Simulation summary

With PBEsol, we obtain for Pb substituting for Ni in BaNiO3 in P63mc (1 in 6) a lattice parameter a of 5.637 angstrom, a unit-cell edge length c of 4.987 angstrom, an average bond length at the dopant site (6 nearest neighbors) of 2.177 angstrom and a volumetric strain based on volume per atom of 5.944 %.
Calculations on Ca3Gd4O9 in R3 with HSE06 yield a calculated largest eigenvalue gap in the neighborhood of the Fermi level of 5.032 eV, a calculated highest occupied to lowest unoccupied eigenvalue gap of 5.032 eV and a maximum spin magnetic moment on a single atom of 6.917 μ_B.
With r2SCAN, we obtain for MnPt2Se6 in C2/m a net spin moment of 0.3 μ_B/atom.
Calculations on neutral antisite Cu on the Ru sublattice in orthorhombic RuCuO4 in Pnc2 (24-atom cell, chemical potentials of the pure elements) with AM05 (remark: doubtful: it includes the strain energy of another functional's geometry) yield an E_form of 3.6 eV.
Calculations on orthorhombic TaTi7N4 in Imma (intermediate defect pair) with r2SCAN yield a shortest Ta–Ta distance of 3.544 angstrom.
With r2SCAN+SOC, we obtain for an As atom occupying a Si lattice site in orthorhombic SrRh2SiGe in Cmme (1-in-6 replacement) a N(E) within ~0.4 eV of EF of 0.514 states/eV per atom.
With r2SCAN, we obtain for the (010) surface of Y2ScAu in Imm2 (12.7 Å film) a work function Φ of 3.4 eV.
With r2SCAN, we obtain for MgRhNiIn in F-43m a lattice parameter a of 6.219 angstrom.
Calculations on monoclinic InGa6As6Sb in Cm with HSE06 yield a calculated largest eigenvalue gap in the neighborhood of the Fermi level of 0.287 eV and a calculated highest occupied to lowest unoccupied eigenvalue gap of 0.287 eV.
Calculations on a (100) slab of monoclinic CsThS2F in P2_1/m (thickness t = 7.9 Å) with PBEsol yield a calculated Eg of 3.0 eV.
Calculations on a sheet of Hf3Te2 in I4/mmm (2 layers) with HSE06+D3(BJ) yield a work function Φ of 4.0 eV.
With TM, we obtain for an Al atom occupying a Sn lattice site (4-fold site) in orthorhombic SnS (tin(II) sulfide) in Amm2 (x_Al = 16.7%) (remark: doubtful: the cells may differ in a second way, such as a distortion that only some of them made, so their differences needn't come from the stated change) a N(E) within ~0.4 eV of EF of 0.216 states/eV per atom.
Calculations on monoclinic indium vanadate in C2/m with optB88-vdW yield a calculated largest eigenvalue gap in the neighborhood of the Fermi level of 3.062 eV and a calculated highest occupied to lowest unoccupied eigenvalue gap of 3.062 eV.
With LDA, we obtain for In substituting for Sn (site 3 of 3) in Sn4S4Se3Te in Cm (1 in 8) a ΔE_sub of 0.1 eV.
With r2SCAN+SOC, we obtain for a 2D sheet of monoclinic HfTaTi2Se8 in Cm (1L nanosheet) a work function Φ of 5.2 eV.
With r2SCAN-L, we obtain for orthorhombic Ti3Ir in Immm (remark: doubtful: it includes the strain energy of another functional's geometry) a heat of formation of -0.6 eV/atom.
With r2SCAN+D4, we obtain for orthorhombic MgZn2S2Te in Imm2 a volume per atom of 23 Å³ per atom.
Calculations on cubic URe3O12 in Im-3m with r2SCAN (remark: doubtful: the cell and its end members may not have kept one structure) yield a ΔE_mix vs. Pm-3m UO3 and Pm-3m ReO3 of 125.4 meV/atom.
Calculations on a (11-20) slab of trigonal PtCu2 in P-3m1 (thickness t = 5.3 Å) with r2SCAN+SOC yield a N(E) within ~0.2 eV of EF of 0.439 states/eV per atom.
With MACE-MPA-0 (machine-learned potential), we obtain for tetragonal Ti2Ni2Sn in P4_2/mnm a second-order elastic constant C44 of 52.63 GPa, a VRH Poisson's ratio of 0.324, a polycrystalline P-wave velocity of 5.343 km s⁻¹, a shear sound speed (polycrystalline) of 2.729 km s⁻¹ and a Debye temperature from elastic constants of 370.2 K.
With HSE12s, we obtain for tetragonal Li2Ni13Au5 in I-4 (long dopant–dopant distance) (remark: doubtful: the run may have ended in a false, metastable or unconverged electronic or spin state) a N(E) within ~0.4 eV of EF of 0.237 states/eV per atom, a spin polarization near EF of -10.80 %, a total spin magnetic moment of the cell of 12.81 μ_B and a maximum spin magnetic moment on a single atom of 1.062 μ_B.
With SCAN+rVV10, we obtain for a (001) film of NiHfAs2 (about 13 Å thick (on the ordered crystal's own axes), with Sb for the outermost As) a N(E) within ~0.2 eV of EF of 0.395 states/eV per atom.
With r2SCAN, we obtain for a (10-10) slab of hexagonal Sc6RuGa2 in P-62m (thickness t = 13.2 Å) a surface energy of 1.3 J m⁻².
With HSE06, we obtain for Rb6In5GeAs6 in P1 (far pair) (remark: doubtful: it includes the strain energy of another functional's geometry) an E_int of the pair (< 0 for attraction) of -0.142 eV.